Simulation summary

Within r2SCAN with semicore states, the 24 Ga atoms in a-InGaZnO4 at a low density of 5.53 g/cm³ (defect-free quenched configuration #5) (remark: such values missed their lab check; a learned potential made the glass) is found to have an avg. ⁷¹Ga QCC magnitude (C_Q, all sites) of 18.8 MHz, an average absolute nuclear quadrupole coupling constant (C_Q) of ⁷¹Ga for the 21 sites with 4-fold oxygen coordination of 19.1 MHz and an average absolute nuclear quadrupole coupling constant (C_Q) of ⁷¹Ga for the 3 sites with 5-fold oxygen coordination of 17.0 MHz.